## WNi₄Al [F4̄3m, #216]
HSE06 results
remark: doubtful; without LO-TO splitting
highest Γ-point phonon frequency: 439 cm-1

## BaZnPb₂ [I4/mmm, #139], under uniaxial strain of +1.5% in the [110] direction
MS2 results
DOS within ~0.2 eV of EF: 0.490 states/eV per atom